When cyclo[CH(Si)CHCHCHCH] adsorbed on Ni/Si-terminated NiSi(010) (axes b < a < c) is calculated with rev-vdW-DF2, the shortest Si-Ni distance (adsorbate Si, surface Ni) is 2.29 Å, the minimum Si-Si bond length between adsorbate and surface is 2.31 Å, the shortest C-Ni distance (adsorbate C, surface Ni) is 2.25 Å, the shortest C-Si distance (adsorbate C, surface Si) is 1.92 Å, the Si-C bond length of the adsorbed species is 2.03 Å and the length of the longest C-C bond within the adsorbed species is 1.54 Å.

When SiH2 adsorbate on Ni-terminated δ-Ni2Si(100) (lattice axes b < a < c) is calculated with rev-vdW-DF2, the shortest Si-Ni distance (adsorbate Si, surface Ni) is 2.23 Å, the minimum Si-Si bond length between adsorbate and surface is 2.86 Å, the shortest H-Ni distance (adsorbate H, surface Ni) is 1.62 Å and the longest intra-adsorbate Si-H bond length is 1.67 Å.

When adsorbed SiH2I2 on clean NiAl(110) (coverage 1.08 × 10¹⁴ cm⁻², molecular state) is calculated with rev-vdW-DF2 (remark: partly dissociated, with a bond stretched by over 18%), the shortest adsorbate–surface Si–Ni distance is 2.31 Å.